Calculated properties

the reaction CH3CH* → CH3* + CH* on Si-terminated tetragonal MoSi2(112) by optB88-vdW//rev-vdW-DF2 (remark: not checked against measurements; the surface itself rearranges) -> reaction energy (each species adsorbed separately) -0.77 eV
bare C54-TiSi2(001), reaction [C6H6N]* + Hf(NMe2)4 → NMe2* + [C6H6N]Hf(NMe2)3 (Hf(NMe2)4 = tetrakis(dimethylamido)hafnium) at a full inhibitor layer of aniline (bound by aniline → C6H6N* + H*; 4.5 per nm²), 1.57 nm² cell, gas at 10 Pa by transition-state theory on optB88-vdW//r2SCAN+rVV10 (remark: not checked against measurements; a surface atom is drawn up, over an unknown barrier; an inhibitor lifts off the surface, over an unknown barrier; from a constrained structure, not a true saddle; the final products' energy is unknown; the slab has a lower form; with estimated vibrations) -> log10 of the net rate per site in s⁻¹, ignoring competing reactions (150 °C) -49.5, log10 of the net rate per site in s⁻¹, ignoring competing reactions (250 °C) -41.4, log10 of the net rate per site in s⁻¹, ignoring competing reactions (350 °C) -35.9
gaseous NbF3⁻, doublet, anion of: niobium trifluoride by PBE0-D3(BJ)//ωB97X-D3(BJ) (remark: a ground state's spin is unsure) -> electronic energy of the quartet relative to the doublet -0.12 eV
the reaction HCHO* → CH2* + O* on N/Ti-terminated TiN(100) by r2SCAN+rVV10//rev-vdW-DF2 (remark: the same calculation in rev-vdW-DF2 missed its lab check; the barrier may be too low, as DFT didn't follow the whole path) -> activation barrier from the adsorbed reactant 1.07 eV, energy of the transition state relative to the gas-phase reactant -0.59 eV
Se vacancy near the interface of amorphous HfO2 on monolayer WSe2, z = 1.6 Å into the ML WSe2 from interface 1, site with 3 W nearest neighbours by HISS (remark: one site in one model; the same calculation in HSE06 missed its lab check) -> effective correlation energy U (charge -1) 0.69 eV
C (space group Fd-3m), substitutional Mn atom, charge state +1, 2 unpaired electrons, free-carrier scattering neglected, defect concentration 1 × 10²⁰ cm⁻³, T = 300 K, RTA by r2SCAN + T-matrix and Boltzmann transport (remark: this method missed its lab check on dopants that give free carriers; leaves out scattering by the defect's spin or reorientation) -> phonon frequency (below which 50% of the heat is carried) 8.8 THz, phonon mean free path (below which 50% of the heat is carried) 270 nm
zinc-blende GaAs (space group F-43m), Y migration by the vacancy mechanism, path: the lowest for long-range travel, on Ga's site, paired with a vacancy of Ga, charge -3 by r2SCAN meta-GGA (remark: this method missed its lab check) -> migration volume (positive if pressure raises the barrier) 1.0 Å³, slope of the migration barrier with tensile biaxial strain in the (001) plane (minimum over orientations) -51 meV/%, slope of the migration barrier with tensile biaxial strain in the (001) plane (maximum over orientations) 68 meV/%, slope of the migration barrier with tensile strain under uniaxial stress along [110] (minimum over orientations) -40 meV/%, slope of the migration barrier with tensile strain under uniaxial stress along [110] (maximum over orientations) 81 meV/%
the gas-phase dissociative electron attachment e⁻ + CHF=CH → C2H2 + F⁻, parent molecule: 2-fluorovinyl radical by CCSD(T)//ωB97X-D3(BJ) (remark: not checked against measurements) -> thermochemical threshold energy at 0 K -1.48 eV
InGaZnO4 in the amorphous phase, O atom (bonded to 2 In and 1 Ga; 3.04 Å from the defect) at an O vacancy (charge +2; the missing O was bonded to 2 In and 1 Zn; nearest metals In at 2.2 Å, Ga at 2.4 Å, Zn at 2.7 Å, Ga at 3.0 Å and In at 3.0 Å) by r2SCAN meta-GGA (remark: such values missed their lab check; a learned potential made the glass) -> quadrupole coupling C_Q of ¹⁷O 5.87 MHz, field-gradient asymmetry η 0.25
gaseous SiF(NMe2)3, name: tris(dimethylamino)fluorosilane by ωB97M-V//ωB97X-D3(BJ) (remark: not checked against measurements) -> vertical ionization energy 8.39 eV, adiabatic ionization energy 7.61 eV
antiperovskite Sc3InC (space group Pm-3m), crystal structure from r2SCAN by HSE06 hybrid DFT (remark: its Fermi surface is small, so slight doping could change this greatly) -> product ρλ of resistivity and mean free path (constant mean free path) 220 ×10⁻¹⁶ Ω m²
amorphous In-Ga-Zn-O (In:Ga:Zn = 3:1:1), In atom (with a share of the trapped electrons; neighbours O at 2.12, 2.12, 2.23, 2.33 and 2.64 Å; nearest metal In at 2.78 Å; 3.52 Å from the defect) at interstitial H (charge -1; as a hydroxyl; nearest metals Zn at 2.5 Å, Ga at 2.5 Å, Zn at 2.5 Å, In at 2.6 Å and In at 2.8 Å) by HSE06 ΔSCF on r2SCAN geometries (remark: not checked against measurements; a learned potential made the glass; it may ionize in a larger cell; metals trap two of the electrons, and in HSE06 such forms are almost never as stable as charge +1; includes a lasting rearrangement of the glass; without the cell's charged background, about 0.2 eV higher per unit of positive charge) -> core-level In 3d binding-energy shift (relative to its element's mean in the defect-free film) -0.53 eV
an isolated pair of neutral Si and Ir atoms, lowest electronic state found, head-on collision, by centre-of-mass energy by scalar-relativistic r2SCAN (remark: not checked against measurements) -> distance of closest approach (at 1000 eV) 0.570 Å, distance of closest approach (at 3000 eV) 0.3998 Å
C15 HfMo2, crystal structure from r2SCAN by HSE06 hybrid DFT -> ballistic conductance per area (across the (001) plane) 0.575 ×10¹⁵ S/m², ballistic conductance per area (across the (110) plane) 0.582 ×10¹⁵ S/m², ballistic conductance per area (across the (111) plane) 0.572 ×10¹⁵ S/m²
non-polar orthorhombic (Pbcn) HfO2 with Y on 6.25% of the cation sites and compensating vacancies on 1.56% of the O sites, stress-free, one quasi-random Hf30Y2O63 cell by HSE06 on r2SCAN+rVV10 geometries (remark: not checked against measurements) -> calculated band gap (counting any defect levels) 5.01 eV
a single Ir adatom on one layer of pseudomorphic Rh on Ir(111) by r2SCAN+rVV10 (remark: the added element's arrangement is assumed) -> distance to the nearest Rh atom (at the easiest hop's saddle) 2.38 Å, height above the clean surface's outermost atom (at the easiest hop's saddle) 1.88 Å, Bader charge (at the easiest hop's saddle) -0.15 e, magnitude of its Hirshfeld spin moment (at the easiest hop's saddle) 1.56 μB